Simulation summary

SrSnTeO6 in P312; r2SCAN; band gap pressure coefficient 45.2 meV/GPa; computed derivative of the band gap with respect to ln V -3.98 eV; computed a_V (lowest direct gap) -4.27 eV; K 88.1 GPa
S4I2O15 in P1; r2SCAN+rVV10; S 3p orbital occupancy per atom 1.3; band center ε_3p − E_VBM of occupied S states -6.38 eV; I 5p orbital occupancy per atom 3.3; band center ε_5p − E_VBM of occupied I states -3.09 eV; O 2p orbital occupancy per atom 4.7; band center ε_2p − E_VBM of occupied O states -3.26 eV
Ca2In3Bi3 in Pmmm; r2SCAN+rVV10; (ρλ)_max (worst transport axis) 18.3 ×10⁻¹⁶ Ω m²
HfNb5 in Cmmm; r2SCAN; shortest Nb–Nb distance 2.80 Å; minimum Hf–Nb interatomic distance 2.93 Å